DFT results

Formula, Symmetry, Method, Result, experiment
orthorhombic BrEr3O4, Cmcm, PBE, crystallographic density Dx 7.88 g/cm3; formation energy with respect to competing phases 0 meV atom⁻¹, -
cubic NbV2, Fd-3m, PBE, crystallographic density Dx 7.07 g/cm3; crystal binding energy relative to isolated atoms 5.96 eV per atom; DOS at the Fermi level 1.91 per eV per atom, -
BiBr3, P21/c, r2SCAN+D4, crystallographic density Dx 5.70 g/cm3; formation energy with respect to competing phases 25 meV atom⁻¹, density = 5.6 g/cm³
monoclinic Fe2IrNiPt, Cm, r2SCAN, crystallographic density Dx 14.05 g/cm3; crystal binding energy relative to isolated atoms 5.50 eV per atom; DOS at the Fermi level 0.599 per eV per atom, -
tetragonal dilithium tetrafluoroberyllate, I-42d, r2SCAN, crystallographic density Dx 2.39 g/cm3; formation energy with respect to competing phases 7 meV atom⁻¹; crystal binding energy relative to isolated atoms 4.82 eV per atom, -
triclinic AuI3Lu2O2, P-1, r2SCAN, crystallographic density Dx 6.75 g/cm3; formation energy with respect to competing phases 38 meV atom⁻¹; crystal binding energy relative to isolated atoms 4.86 eV per atom, -
V2O3, Ibca, r2SCAN+U, crystallographic density Dx 4.78 g/cm3; formation energy with respect to competing phases -45 meV atom⁻¹, "V2O3 (corundum, R-3c): density = 4.843 g/cm³"
tetragonal sodium rhenate(VII), I41/a, r2SCAN+rVV10, crystallographic density Dx 5.68 g/cm3; formation energy with respect to competing phases -191 meV atom⁻¹; crystal binding energy relative to isolated atoms 5.42 eV per atom, density = 5.39 g/cm³ (298 K)
orthorhombic Li2MnN2, Ibam, r2SCAN, crystallographic density Dx 3.21 g/cm3; formation energy with respect to competing phases -10 meV atom⁻¹, -
tetragonal BrCu2GaSe2, I-4m2, r2SCAN+rVV10, crystallographic density Dx 5.52 g/cm3; formation energy with respect to competing phases 33 meV atom⁻¹; crystal binding energy relative to isolated atoms 3.50 eV per atom, -
hexagonal Au5In6Na, P6/mmm, r2SCAN, crystallographic density Dx 10.25 g/cm3; formation energy with respect to competing phases 136 meV atom⁻¹; crystal binding energy relative to isolated atoms 2.91 eV per atom; DOS at the Fermi level 0.32 per eV per atom, -
tetragonal O5Tl4W, I-4, r2SCAN, crystallographic density Dx 7.28 g/cm3; crystal binding energy relative to isolated atoms 4.40 eV per atom, -
Sr5Co2Fe2O11, I4/mmm, r2SCAN+U, crystallographic density Dx 5.23 g/cm3, -
tetragonal Br7Mn2Rb3, I4/mmm, r2SCAN+U, crystallographic density Dx 3.85 g/cm3; formation energy with respect to competing phases 11 meV atom⁻¹, -
triclinic Cs2NiO5Rb2, P-1, r2SCAN+U, crystallographic density Dx 4.23 g/cm3; formation energy with respect to competing phases 64 meV atom⁻¹, -
tetragonal ditellurium bromide, I4/mmm, rev-vdW-DF2, crystallographic density Dx 4.56 g/cm3; formation energy with respect to competing phases 180 meV atom⁻¹; DOS at the Fermi level 0.64 per eV per atom, "Te2Br (Pnma): density = 5.8 g/cm³ (single crystal, X-ray density, X-ray diffraction)"